First-principles data

[r2SCAN+rVV10] triclinic C17H14ClNO5 (space group P-1, #2): Cl NQCC (absolute value) = 67.6 MHz, highest-frequency Cl NQR line = 33.9 MHz
[r2SCAN meta-GGA] CeZrTaN3 (space group P21/m): Ta NQCC (absolute value) = 614 MHz, highest-frequency Ta NQR line = 129 MHz
[r2SCAN meta-GGA] Ca2Au4Ga3Ge (space group P-4m2): Ge NQCC (absolute value) = 25.3 MHz, highest-frequency Ge NQR line = 4.21 MHz
[r2SCAN+U] triclinic PdCoSr2O6 (space group P-1, #2): Co NQCC (absolute value) = 143 MHz, highest-frequency Co NQR line = 30.7 MHz
[r2SCAN meta-GGA] tetragonal Sn3Rh4La2Sb (space group P-4m2, #115): Sb NQCC (absolute value) = 173 MHz, highest-frequency Sb NQR line = 51.9 MHz
[r2SCAN meta-GGA] orthorhombic PdMg2La (space group Cmcm, #63): Mg NQCC (absolute value) = 2.98 MHz, highest-frequency Mg NQR line = 0.853 MHz
[r2SCAN meta-GGA] tetragonal Al5ZnTi4 (space group P4/m, #83): Zn NQCC (absolute value) = 9.16 MHz, highest-frequency Zn NQR line = 2.75 MHz
[r2SCAN+U] monoclinic SnCoBiO5 (space group C2/c, #15): Co NQCC (absolute value) = 156 MHz, highest-frequency Co NQR line = 33.5 MHz, electric field gradient (EFG) V_zz at tin nuclei = 9.71 ×10²¹ V/m², EFG asymmetry parameter η at the Sn site = 0.51